DFT results

* amorphous SiO$_{2}$ surface with an OH density of 4.1 nm⁻², reaction O-H* + HfCl4 → O-HfCl3* + HCl at a full inhibitor layer of (dimethylamino)dimethyl(3,3,3-trifluoropropyl)silane (bound by SiMe2(C2H4CF3)(NMe2) + H* → SiC5H10F3* + C2H7N; 2.1 per nm²), less one molecule per cell,, 1.45 nm² surface unit cell: optB88-vdW//r2SCAN+rVV10 (remark: not checked against measurements; one patch of a glass that a learned potential made; the slab has a lower form) transition-state energy relative to the separated reactants -0.44 eV, energy barrier with respect to the adsorbed state 0.55 eV, ΔE$_{TS}$ = E$_{TS}$(with inhibitor) − E$_{TS}$(without inhibitor), best site on each surface 0.25 eV, reaction energy with the products still adsorbed, referenced to the separated reactants -0.82 eV, reaction energy to the fully separated products, referenced to the separated reactants -0.38 eV
* bare Ru(0001), reaction RuO4 → RuO3* + O* at a full inhibitor layer of octylphosphonic acid (bound by OctPO3H2 → PC8H18O3* + ½ H2; 5.7 per nm²), 1.57 nm² cell: r2SCAN+rVV10 (remark: not checked against measurements; its electronic state is in doubt; the top may be a constrained point on the way into the layer) transition-state energy relative to the separated reactants 1.73 eV, ΔE$_{TS}$ = E$_{TS}$(with inhibitor) − E$_{TS}$(without inhibitor), best site on each surface 6.99 eV
* clean (111) facet of Cu, reaction [C6H6N]* + AlCl3 → Cl* + [C6H6N]AlCl2 at a full inhibitor layer of aniline (bound by aniline → C6H6N* + ½ H2; 5.4 per nm²), 1.48 nm² surface unit cell: optB88-vdW//r2SCAN+rVV10 (remark: not checked against measurements; a lower path may exist; a surface atom is drawn up, over an unknown barrier; an inhibitor lifts off the surface, over an unknown barrier; from a constrained structure, not a true saddle; includes a rearrangement of the surface) transition-state energy relative to the separated reactants 1.62 eV, energy barrier with respect to the adsorbed state 2.40 eV
* amorphous HfO$_{2}$ surface with an OH density of 6.7 nm⁻², reaction HfCl4 → HfCl3* + Cl* at a full inhibitor layer of 1,2-ethanedithiol (bound by ethanedithiol + OH* → C2H5S2* + H2O; 3.3 per nm²), 1.19 nm² surface unit cell: rev-vdW-DF2//r2SCAN+rVV10 (remark: not checked against measurements; one patch of a glass that a learned potential made) transition-state energy relative to the separated reactants 0.01 eV, energy barrier with respect to the adsorbed state 1.00 eV, ΔE$_{TS}$ = E$_{TS}$(with inhibitor) − E$_{TS}$(without inhibitor), best site on each surface 1.77 eV, reaction energy with the products still adsorbed, referenced to the separated reactants -0.38 eV
* clean (110) facet of W, reaction WF6 → WF5* + F* at a full inhibitor layer of bis(dimethylamino)dimethylsilane (bound by SiMe2(NMe2)2 → SiC4H12N* + C2H6N*; 1.3 per nm²), 1.48 nm² surface unit cell: r2SCAN+rVV10 (remark: not checked against measurements; the inhibitors move aside, over an unknown barrier; the top may be a constrained point on the way into the layer) transition-state energy relative to the separated reactants 0.27 eV, ΔE$_{TS}$ = E$_{TS}$(with inhibitor) − E$_{TS}$(without inhibitor), best site on each surface 2.37 eV
* TiN (100), bare, reaction Ru(cymene)(chd) → Ru(chd)* + cymene* (Ru(cymene)(chd) = (1,3-cyclohexadiene)(p-cymene)ruthenium) at a full inhibitor layer of aniline (bound by aniline → C6H6N* + ½ H2; 4.5 per nm²), less one molecule per cell,, 1.78 nm² surface unit cell: r2SCAN+rVV10 (remark: not checked against measurements; from a constrained structure, not a true saddle; the inhibitors move aside, over an unknown barrier) transition-state energy relative to the separated reactants 4.46 eV, ΔE$_{TS}$ = E$_{TS}$(with inhibitor) − E$_{TS}$(without inhibitor), best site on each surface 4.64 eV